Simulation summary

initially bare Si(100), with buckled dimers (p(2×2)), after adsorbing 6.8 HCl per nm², removal of one surface atom as SiCl4(g), 1.18 nm² cell by HSE06//r2SCAN+rVV10 (remark: not checked against measurements; a rebuilt layer, which a real surface needn't reach; an upper bound) => removal energy at the easiest site found, with any ligands taken from the surface 2.23 eV